[DFT (r2SCAN)] Ti2GaN (space group R-3m), +2.25% shear strain between [1-100] and [0001]: lowest optical phonon at the zone centre (negative if imaginary) = 126.4 cm⁻¹
[SevenNet-0 (machine-learned potential)] WRu4Al3 (space group Pmmm): lowest optical phonon at the zone centre (negative if imaginary) = 57.29 cm⁻¹